Computed values

NiRuSb2Ti2 [I-42d], electrons by r2SCAN + spin-orbit coupling (remark: The undoped crystal's own electrons and holes change the coefficient by 10 μV/K or more up to 10¹⁹ per cm³ at 600 K and up to 10²⁰ at 900 K, and the second set's often at heavier doping and lower temperature too. Those values hang on the gap, and on giving electrons and holes the same relaxation time. HSE06 gives these bands a gap of 0.75 eV) → thermoelectric power at 900 K and a carrier density of 1e+18 cm⁻³ -29 uV/K, thermoelectric power at 900 K and a carrier density of 1e+19 cm⁻³ -141 uV/K, thermoelectric power at 900 K and a carrier density of 1e+20 cm⁻³ -297 uV/K, thermoelectric power at 900 K and a carrier density of 1e+21 cm⁻³ -137 uV/K
AgOPTh [P4/nmm], holes by r2SCAN + spin-orbit coupling (remark: The undoped crystal's own electrons and holes change the coefficient by 10 μV/K or more up to 10¹⁸ per cm³ at 300 K, up to 10¹⁹ at 600 K and up to 10¹⁹ at 900 K, and the second set's often at heavier doping and lower temperature too. Those values hang on the gap, and on giving electrons and holes the same relaxation time. r2SCAN usually makes a gap too narrow. HSE06 gives these bands a gap of 0.30 eV) → thermoelectric power at 900 K and a carrier density of 1e+18 cm⁻³ 2 uV/K, thermoelectric power at 900 K and a carrier density of 1e+19 cm⁻³ 76 uV/K, thermoelectric power at 900 K and a carrier density of 1e+20 cm⁻³ 161 uV/K